MoTaSe4 in P-6m2, on the lattice of MoVSe4 by r2SCAN+D3(BJ) (remark: without LO-TO splitting) -> highest-frequency Γ mode without LO–TO splitting 351 cm-1
LaIrZn in P-6m2, +0.8% uniaxial strain along [1-100] by rev-vdW-DF2 (remark: without LO-TO splitting) -> highest-frequency Γ mode without LO–TO splitting 205 cm-1
Zr2TiHfN4 in P3m1 by PET-OMat-S (machine-learned potential) (remark: without LO-TO splitting) -> highest-frequency Γ mode without LO–TO splitting 642 cm-1
Hf<sub>5</sub>Pd<sub>3</sub> in P4/mmm, tetragonal by r2SCAN (remark: without LO-TO splitting) -> highest-frequency Γ mode without LO–TO splitting 163 cm-1
Ti<sub>2</sub>CAs in R-3m, rhombohedral by PBEsol (remark: without LO-TO splitting) -> highest-frequency Γ mode without LO–TO splitting 601 cm-1
Li2BaTiO4 in I-42m by PBEsol (remark: without LO-TO splitting) -> highest-frequency Γ mode without LO–TO splitting 713 cm-1
Z phase (NbCrN) by HSE06 (remark: without LO-TO splitting) -> highest-frequency Γ mode without LO–TO splitting 595 cm-1
InAl4SbAs4 in R3m by r2SCAN (remark: without LO-TO splitting) -> highest-frequency Γ mode without LO–TO splitting 380 cm-1